DFT results

fluorite CaF2, F-site C
functional: r2SCAN meta-GGA
remark: this charge state isn't settled
Bader charge of the C atom (defect charge -2): -1.80 e
Bader charge of the C atom (defect charge -3): -2.23 e

O4SiZr [I41/amd, No. 141], O-site C
functional: r2SCAN meta-GGA
remark: this charge state isn't settled
Bader charge of the C atom (defect charge +6): 2.34 e
Bader charge of the C atom (defect charge +4): 1.17 e
Bader charge of the C atom (defect charge +1): -0.77 e
Bader charge of the C atom (defect charge 0): -1.35 e
Bader charge of the C atom (defect charge -1): -1.76 e
Bader charge of the C atom (defect charge -2): -2.13 e